We ran MACE-MPA-0+D3(BJ) (machine-learned potential) on K3Cl2Br (space group P3m1) and found that its E − E(P-6m2 order, 38% unlike pairs) is -0.515 meV per atom.